[SCAN] Pd6SiGe2 (P3) (remark: doubtful: it includes the strain energy of another functional's geometry): alloy formation enthalpy from the P31m parent compounds Pd2Si and Pd2Ge = 1.143 meV atom⁻¹